K$_2$MgSnO$_4$ in I$\bar{4}$ by r²SCAN => hole mass (in the ab plane) 10 m_e, hole mass (along c) 11 m_e
TaH (tantalum monohydride) in Cccm by r²SCAN => quadrupole coupling size (H) 0.028 MHz, highest NQR line (H) 0.022 MHz